DFT results

compound & system & theory & remark & ⟨ICOHP⟩ of Br–C bonds, added Br bound to 1 C [eV] & average covalent bond order ICOBI between Br and C for newly added Br bonded to 1 C \\
\hline
H-covered 4H-SiC(000$\bar{1}$) face (H:C = 1:1 in the top layer) after 1.0 H per nm² are replaced by Br & periodic surface cell, 0.98 nm² in area & r2SCAN+rVV10 & from a provisional projection; on the hexagonally stacked one of this polytype's two terraces & -5.68 & 0.90 \\